First-principles data

Ti(N(CH3)2)2Cl2 adsorbed on Al-terminated Al3Ti(110) precovered with 17.1 H per nm², 1.4 nm² cell; rev-vdW-DF2 (remark: the layer rearranges into a higher form than its reference, and a lower one may exist; the search may have missed a lower arrangement of the layer); nearest surface Al distance from adsorbate Ti 2.75 angstrom; nearest surface Al distance from adsorbate N 1.98 angstrom; nearest surface Al distance from adsorbate Cl 2.31 angstrom; max. Ti-N bond length (adsorbate) 2.16 angstrom; max. C-N bond length (adsorbate) 1.49 angstrom; max. Ti-Cl bond length (adsorbate) 2.56 angstrom